DFT results

r2SCAN+rVV10 predicts that the reaction O-H* + WCl6 → O-WCl5* + HCl (first ligand exchange) on hydroxylated α-Al2O3(0001) with 15.3 bridging OH per nm² (periodic cell with a 1.37 nm² cross section) (remark: this method missed its lab check on barriers; a higher saddle may lie on the way; other bonds change too; the saddle covers only a later part of the step; the saddle covers only part of the step) has a reverse energy barrier from the product state before desorption of 0.65 eV.

rev-vdW-DF2//r2SCAN+rVV10 gives the reaction O-SiMe3* + Zr(NMe2)4 → O-Zr(NMe2)3* + SiMe3(NMe2) (inhibitor's displacement; following O-H* + SiMe3(NMe2) → O-SiMe3* + HNMe2; the grafted Si is bonded to one O of the surface) on hydroxylated α-cristobalite SiO2(101) with 4.9 single silanols per nm² (1.63 nm² slab cell) (remark: not checked against measurements; a barrierless path may exist; other bonds change too; the saddle may be that of another motion) an energy barrier of the reverse surface reaction, from adsorbed products of 2.22 eV.

HSE06-D3(BJ)//r2SCAN+rVV10 predicts that the etch step (*Si)Si(OH)3 + H2O(g) → *SiH + Si(OH)4(g) (H2O breaking the last Si-Si back bond; once the site has reacted with 2 H2O) on hydrogen-terminated silicon (110) with one Si-H bond per top-layer atom (periodic slab with a lateral area of 1.25 nm²) (remark: r2SCAN+rVV10 missed its lab check on barriers; may include the relief of strain in an etched pit) has a backward activation energy E_a,b (adsorbed products as reference) of 3.35 eV.

r2SCAN meta-GGA predicts that an O vacancy near the interface of SiO2 on relaxed Si0.25Ge0.75(001) (0.1 Å into the Si0.25Ge0.75 from interface 1, total charge 0, reaction: Si-Si + H2 → Si-H + H-Si) (remark: one path at one site in one model; may include a change elsewhere in the stack; not checked against measurements) has a reverse barrier of 1.99 eV.

HSE06-D3(BJ)//r2SCAN+rVV10 gives the reaction H2S(g) → SH* + H* (dissociative adsorption) at two atoms of one trimer (bare As and bare As) on clean GaAs(111)B-2×2 (1.66 nm² cell) (remark: r2SCAN+rVV10 missed its lab check on barriers; other bonds change too) a reverse barrier of 0.23 eV.

RPBE predicts that an O vacancy near the interface of SiO2 on relaxed Si0.5Ge0.5(001) (0.1 Å into the Si0.5Ge0.5 from interface 1, total charge 0, reaction: Si-Si + H2 → Si-H + H-Si) (remark: one path at one site in one model; not checked against measurements) has a reverse barrier of 1.61 eV.

HSE06-D3(BJ)//r2SCAN+rVV10 gives the reaction SiH2Cl2(g) → SiH2Cl* + Cl* (dissociative adsorption; SiH2Cl goes to the In adatom and Cl to the In rest atom) at an adatom and the nearest rest atom (bare In and bare In) on In-adatom-stabilized clean InN(0001)-(2×2) surface (1.30 nm² slab cell) (remark: r2SCAN+rVV10 missed its lab check on barriers; a lower path may exist; its electronic state is in doubt; the path was followed in a higher electronic state) a reverse barrier of 1.87 eV.

HSE06 hybrid DFT predicts that a dangling orbital on arsenic back-bonded to one In and two Ga atoms close to where Al2O3 meets the In0.5Ga0.5As(110) surface (1.1 Å into the In0.5Ga0.5As from interface 2, the lower (110) face of In0.5Ga0.5As against Al2O3, total charge 0, reaction: As-H → bare As + H in a nearby bond) (remark: one path at one site in one model; the bonds that change differ from those named; the products have a lower arrangement; not checked against measurements) has a reverse barrier of 0.46 eV and a reaction energy of 0.46 eV.

RPBE//r2SCAN+rVV10 gives the reaction Ta-N-H* + TiCl4 → Ta-N-TiCl3* + HCl (next cycle's ligand exchange; following N-H* + TaCl5 → N-TaCl4* + HCl and then N-TaCl4* + NH3 → N-TaCl3(NH2)* + HCl and then N-TaCl3(NH2)* + NH3 → N-TaCl2(NH2)2* + HCl and then N-TaCl2(NH2)2* + NH3 → N-TaCl(NH2)3* + HCl and then N-TaCl(NH2)3* + NH3 → N-Ta(NH2)4* + HCl; the grafted Ta is bonded to one NH of the surface) on β-Si3N4(0001) with 6.0 NH2 and 6.0 NH per nm² (1.50 nm² cell) (remark: r2SCAN+rVV10 missed its lab check on barriers; a higher saddle may lie on the way; the saddle covers only a later part of the step; the saddle covers only part of the step) a reverse energy barrier from the product state before desorption of 0.06 eV.

HSE06 hybrid DFT predicts that a Ga dangling bond back-bonded to three N atoms near the interface of SiO2 on the polar faces of Al0.25Ga0.75N (0.6 Å into the Al0.25Ga0.75N from interface 1, the metal face, (0001), of Al0.25Ga0.75N against SiO2, total charge 0, reaction: among the atoms of Ga• + HF, a step that breaks F-H and forms Al-F and O-H) (remark: one path at one site in one model; a more direct path may be much lower; an end point may not be fully relaxed; more than one step, with one saddle converged; the path dips below its end; not checked against measurements) has a reverse barrier of 1.04 eV.

rev-vdW-DF2//r2SCAN+rVV10 gives the etch step *Ga + *NH2 + HBr(g) → *Ga-Br + NH3(g) (HBr turning NH2 into NH3) on GaN(0001), with NH2 on three in four of the top Ga atoms and NH3 on the rest (1.05 nm² cell) (remark: not checked against measurements; a higher saddle may lie on the way; the polar slab has an unscreened field; the saddle covers only a later part of the step; the saddle covers only part of the step; the saddle may be that of another motion) a transition-state energy relative to the adsorbed products of 0.82 eV.

rev-vdW-DF2//r2SCAN+rVV10 gives the etch step (*NH)2(*O)SiF + HCl(g) → (*NH)(*O)SiClF + *NH2 (HCl breaking the Si-N back bond) on amorphous Si2N2O with NH2, OH and NH surface densities of 1.7, 3.4 and 3.4 nm⁻², respectively (cleaving the 1.71 Å bond of the Si initially bound to F, O, N and N at 1.59, 1.64, 1.69 and 1.71 Å, respectively, 1.18 nm² slab cell) (remark: r2SCAN+rVV10 missed its lab check on barriers; a higher saddle may lie on the way; its edge-sharing tetrahedra may be unusually reactive; one patch of a glass that a learned potential made; one site of one small amorphous model; the saddle covers only a later part of the step; the saddle covers only part of the step; the surface is metastable, as it has a lower form) a reverse barrier of 0.72 eV.